First-principles data

Ti self-diffusion along the (10-11)[1-210] symmetric tilt grain boundary in hcp Ti
functional: RPBE
remark: the same calculation in r2SCAN missed its lab check; not relaxed in its magnetic state
Evf of Ti: 1.33 eV